Simulation summary

crystal, symmetry, case, theory, remark, result
HfSiO4, I41/amd, "Si on Hf's site, charge +1, spin 1/2, about C1 symmetry, nucleus: O with 1 Si at 1.67 Å and 1 Hf at 2.15 Å, with the most spin", r2SCAN on HSE06 geometries, "a lower, rearranged state exists; in a test radical the isotropic part was over 25% off the all-electron value", isotropic hyperfine interaction with the oxygen-17 nucleus -80.0 MHz; ¹⁷O anisotropic hfi parameter (A∥ − a)/2 -96.6 MHz
m-hafnia, -, "hydrogen interstitial complexed with a hydrogen interstitial, charge -1, spin 1/2, about Ci symmetry, nucleus: O with 4 Hf at 2.10 to 2.26 Å and 1 H at 2.37 Å, 2.37 Å from the atom with the most spin, mean of 2 alike", r2SCAN on HSE06 geometries, this charge is never the stable one; in a test radical the isotropic part was over 25% off the all-electron value, isotropic hyperfine interaction with the oxygen-17 nucleus -14.7 MHz; ¹⁷O anisotropic hfi parameter (A∥ − a)/2 -3.70 MHz
cubic yttria, No. 206, "fluorine on the oxygen site, charge 0, spin 1/2, about C1 symmetry, nucleus: O with 4 Y at 2.22 to 2.29 Å, 2.22 Å from the atom with the most spin", r2SCAN on HSE06 geometries, this charge is never the stable one; in a test radical the isotropic part was over 25% off the all-electron value, isotropic hyperfine interaction with the oxygen-17 nucleus -14.6 MHz; ¹⁷O anisotropic hfi parameter (A∥ − a)/2 -3.21 MHz
β-Ga2O3, C2/m, "Mg on Ga's site next to interstitial H, charge +1, spin 1/2, on the Ga site with 6 O at a mean 2.00 Å, about C1 symmetry, nucleus: O with 2 Ga at 1.92 to 2.11 Å and 1 Mg at 2.13 Å, with the most spin", HSE06, -, isotropic hyperfine interaction with the oxygen-17 nucleus -52.8 MHz; ¹⁷O anisotropic hfi parameter (A∥ − a)/2 -129 MHz; electric quadrupole interaction constant eQV_zz/h of O-17 -14.0 MHz; asymmetry of the EFG tensor 0.40; Voronoi spin population of the atom 0.877 electrons; site-projected net spin of s character (PAW sphere) 0.013 electrons
monoclinic zirconium dioxide, No. 14, "aluminum on the zirconium site, charge 0, spin 1/2, about C1 symmetry, nucleus: O with 1 Al at 1.86 Å and 2 Zr at 2.04 to 2.16 Å, 2.68 Å from the atom with the most spin", DD-PBE0 on HSE06 geometries, "a lower, rearranged state exists", isotropic hyperfine interaction with the oxygen-17 nucleus -6.05 MHz; ¹⁷O anisotropic hfi parameter (A∥ − a)/2 -6.10 MHz; electric quadrupole interaction constant eQV_zz/h of O-17 -0.98 MHz; Voronoi spin population of the atom 0.034 electrons
HfZrO4, Pc, "vacancy of O next to a vacancy of O, polar orthorhombic phase, Hf and Zr in alternate (001) planes, charge -1, spin 1/2, on the O site with 2 Hf and 2 Zr at a mean 2.19 Å and the O site with 2 Hf and 2 Zr at a mean 2.19 Å, about C1 symmetry, nucleus: O with 2 Hf at 2.04 to 2.13 Å and 1 Zr at 2.16 Å, 3.22 Å from the atom with the most spin", PBEsol on HSE06 geometries, this charge is never the stable one, isotropic hyperfine interaction with the oxygen-17 nucleus -6.16 MHz; ¹⁷O anisotropic hfi parameter (A∥ − a)/2 -1.48 MHz; electric quadrupole interaction constant eQV_zz/h of O-17 1.07 MHz; Voronoi spin population of the atom 0.023 electrons
alpha-quartz SiO2, P3221, "Al on Si's site next to Al on Si's site, charge -1, spin 1/2, about C1 symmetry, nucleus: O with 1 Si at 1.58 Å and 1 Al at 1.70 Å, 2.73 Å from the atom with the most spin", HSE06, -, isotropic hyperfine interaction with the oxygen-17 nucleus -2.87 MHz; ¹⁷O anisotropic hfi parameter (A∥ − a)/2 -8.51 MHz; electric quadrupole interaction constant eQV_zz/h of O-17 -3.59 MHz; asymmetry of the EFG tensor 0.57; Voronoi spin population of the atom 0.046 electrons; site-projected net spin of s character (PAW sphere) 0.001 electrons
α-Al2O3, R-3c, "interstitial Fe, charge +1, spin 3/2, about Ci symmetry, nucleus: O with 4 Al at 1.88 to 2.04 Å and 1 Fe at 2.06 Å, 2.06 Å from the atom with the most spin, mean of 4 alike", PBEsol on HSE06 geometries, -, isotropic hyperfine interaction with the oxygen-17 nucleus -14.0 MHz; ¹⁷O anisotropic hfi parameter (A∥ − a)/2 -2.63 MHz; electric quadrupole interaction constant eQV_zz/h of O-17 1.45 MHz; Voronoi spin population of the atom 0.055 electrons
C, Fd-3m, "O on C's site next to a vacancy of C, charge 0, spin 1, about C3v symmetry, nucleus: O with 3 C at 1.53 Å, part of the defect, 2.73 Å from the atom with the most spin", DD-PBE0 on HSE06 geometries, -, isotropic hyperfine interaction with the oxygen-17 nucleus 16.0 MHz; ¹⁷O anisotropic hfi parameter (A∥ − a)/2 -0.38 MHz; electric quadrupole interaction constant eQV_zz/h of O-17 13.2 MHz; Voronoi spin population of the atom 0.011 electrons
wurtzite zinc(II) oxide, No. 186, "copper on the zinc site, charge 0, spin 1/2, about Cs symmetry, nucleus: O with 1 Cu at 1.89 Å and 3 Zn at 1.99 Å, 1.89 Å from the atom with the most spin", r2SCAN on HSE06 geometries, its structure isn't quite that of the measured centre; in a test radical the isotropic part was over 25% off the all-electron value, isotropic hyperfine interaction with the oxygen-17 nucleus -48.1 MHz; ¹⁷O anisotropic hfi parameter (A∥ − a)/2 -23.0 MHz
Si2N2O, Cmc21, "N on O's site next to interstitial H, charge -1, spin 1/2, about Cs symmetry, nucleus: O with 2 Si at 1.62 to 1.63 Å, 3.81 Å from the atom with the most spin, mean of 2 alike", HSE06, this charge is never the stable one, isotropic hyperfine interaction with the oxygen-17 nucleus -11.0 MHz; ¹⁷O anisotropic hfi parameter (A∥ − a)/2 -0.28 MHz; electric quadrupole interaction constant eQV_zz/h of O-17 -5.41 MHz; asymmetry of the EFG tensor 0.06; Voronoi spin population of the atom 0.004 electrons; site-projected net spin of s character (PAW sphere) 0.001 electrons
anatase TiO2, I41/amd, "N on O's site, charge +2, spin 1/2, about Cs symmetry, nucleus: O with 1 N at 1.37 Å and 2 Ti at 1.96 to 2.09 Å, 1.37 Å from the atom with the most spin", r2SCAN on HSE06 geometries, this charge is never the stable one; in a test radical the isotropic part was over 25% off the all-electron value, isotropic hyperfine interaction with the oxygen-17 nucleus -42.7 MHz; ¹⁷O anisotropic hfi parameter (A∥ − a)/2 -46.6 MHz
hexagonal La2O3, P-3m1, "interstitial O, charge -1, spin 1/2, about C2h symmetry, nucleus: O with 6 O at 2.45 to 2.63 Å and 6 La at 2.65 to 2.69 Å, part of the defect and with the most spin", PBEsol on HSE06 geometries, this charge is never the stable one, isotropic hyperfine interaction with the oxygen-17 nucleus -24.2 MHz; ¹⁷O anisotropic hfi parameter (A∥ − a)/2 -89.9 MHz; electric quadrupole interaction constant eQV_zz/h of O-17 -10.3 MHz; Voronoi spin population of the atom 0.601 electrons
4H-SiC, P63mc, "As on Si's site next to interstitial O, 4H polytype, charge 0, spin 1/2, on the quasi-cubic site of Si, about C1 symmetry, nucleus: O with 1 C at 1.38 Å and 2 Si at 1.63 to 2.06 Å, part of the defect, 1.63 Å from the atom with the most spin", r2SCAN on HSE06 geometries, this charge is never the stable one; probably depends on the cell's size; in a test radical the isotropic part was over 25% off the all-electron value, isotropic hyperfine interaction with the oxygen-17 nucleus -39.9 MHz; ¹⁷O anisotropic hfi parameter (A∥ − a)/2 -0.41 MHz
tetragonal STO, No. 140, "titanium-site vacancy, charge -1, spin 1/2, about C1 symmetry, nucleus: O with 1 O at 1.32 Å and 2 Sr at 2.49 to 2.50 Å, part of the defect and with the most spin", DD-PBE0 on HSE06 geometries, this charge is never the stable one; the state is in doubt; some of the distortion may be the host's own, isotropic hyperfine interaction with the oxygen-17 nucleus -39.5 MHz; ¹⁷O anisotropic hfi parameter (A∥ − a)/2 -87.2 MHz; electric quadrupole interaction constant eQV_zz/h of O-17 16.0 MHz; Voronoi spin population of the atom 0.506 electrons
beta-silicon nitride, -, "nitrogen-site vacancy complexed with oxygen on the nitrogen site, charge +1, spin 1/2, on the N site with 3 Si at a mean 1.73 Å and the N site with 3 Si at a mean 1.74 Å, about Cs symmetry, nucleus: O with 2 Si at 1.68 Å, part of the defect, 2.38 Å from the atom with the most spin", HSE06, this charge is never the stable one, isotropic hyperfine interaction with the oxygen-17 nucleus -37.5 MHz; ¹⁷O anisotropic hfi parameter (A∥ − a)/2 -4.03 MHz; electric quadrupole interaction constant eQV_zz/h of O-17 5.14 MHz; asymmetry of the EFG tensor 0.81; Voronoi spin population of the atom 0.036 electrons; site-projected net spin of s character (PAW sphere) 0.004 electrons
periclase (magnesia), -, "boron on the magnesium site, charge 0, spin 1/2, about C3v symmetry, nucleus: O with 6 Mg at 2.09 to 2.12 Å, 2.99 Å from the atom with the most spin", HSE06, -, isotropic hyperfine interaction with the oxygen-17 nucleus -7.49 MHz; ¹⁷O anisotropic hfi parameter (A∥ − a)/2 -0.35 MHz; electric quadrupole interaction constant eQV_zz/h of O-17 0.48 MHz; asymmetry of the EFG tensor 0.00; Voronoi spin population of the atom 0.002 electrons; site-projected net spin of s character (PAW sphere) 0.001 electrons